Simulation summary

With r2SCAN meta-GGA, we obtain for cubic Zn3CoLa (#221) (at 15 GPa) a mean density of states in a window of roughly ±0.2 eV centred on EF of 0.568 states/eV per atom, a DOS spin polarization near EF of 8.52 % and a max. atomic spin moment ms of 0.548 μB. Calculations on rhombohedral Zn2Hg2S3Se (#160) with r2SCAN meta-GGA yield a calculated Eg of 0.6 eV. With BEEF-vdW, we obtain for rhombohedral In6Se3S2 (#166) (remark: doubtful: it includes the strain energy of another functional's geometry) a formation energy from the elements of -0.4 eV atom⁻¹. Calculations on orthorhombic Nb2Ta3C5 (#71) with HSE06 hybrid DFT yield a calculated Eg of 0.0 eV.